Calculated properties

| crystal | space group | method | remark | result |
|---|---|---|---|---|
| ZrOF2 | Pca21 | hybrid DFT (HSE06) | - | high-frequency relative permittivity 3.03; optical index n 1.74; refractive index anisotropy (Δn) 0.204; electronic zero-frequency reflectivity R(0) 0.073; electronic polarizability 4.71 Å³ per formula unit |
| hexagonal K3NaRe2O9 | P6_3/mmc, hexagonal | hybrid DFT (HSE06) | - | high-frequency relative permittivity 2.93; optical index n 1.71; refractive index anisotropy (Δn) 0.047; electronic zero-frequency reflectivity R(0) 0.069; electronic polarizability 20.8 Å³ per formula unit |
| spinel Dy2CdS4 | - | r2SCAN and r2SCAN+rVV10 | - | high-frequency relative permittivity 5.64; ionic dielectric constant 7.65; optical index n 2.37; refractive index anisotropy (Δn) 0.000; electronic zero-frequency reflectivity R(0) 0.166; electronic polarizability 25.4 Å³ per formula unit |
| AgWSbO6 | P-31c | hybrid DFT (HSE06) | - | high-frequency relative permittivity 4.41; optical index n 2.10; refractive index anisotropy (Δn) 0.314; electronic zero-frequency reflectivity R(0) 0.126; electronic polarizability 15.4 Å³ per formula unit |
| triclinic CuScW2O8 | P-1, triclinic | DFT (r2SCAN) | - | high-frequency relative permittivity 5.88; optical index n 2.42; refractive index anisotropy (Δn) 0.442; electronic zero-frequency reflectivity R(0) 0.173; electronic polarizability 21.1 Å³ per formula unit; highest infrared-active longitudinal optical mode frequency 911 cm^-1 |
| Sc2(SO4)3 | R-3c | DFT (r2SCAN) | has imaginary modes | high-frequency relative permittivity 2.62; optical index n 1.62; refractive index anisotropy (Δn) 0.023; electronic zero-frequency reflectivity R(0) 0.056; electronic polarizability 21.1 Å³ per formula unit; highest infrared-active longitudinal optical mode frequency 1292 cm^-1 |
| triclinic CaCrP2O7 | P-1, triclinic | hybrid DFT (HSE06) | - | high-frequency relative permittivity 2.79; optical index n 1.67; refractive index anisotropy (Δn) 0.029; electronic zero-frequency reflectivity R(0) 0.063; electronic polarizability 11.9 Å³ per formula unit |
| cubic Sr2HfTiO6 | Fm-3m, cubic | DFT (r2SCAN) | has imaginary modes | high-frequency relative permittivity 4.73; optical index n 2.17; refractive index anisotropy (Δn) 0.000; electronic zero-frequency reflectivity R(0) 0.137; electronic polarizability 17.1 Å³ per formula unit; highest infrared-active longitudinal optical mode frequency 770 cm^-1 |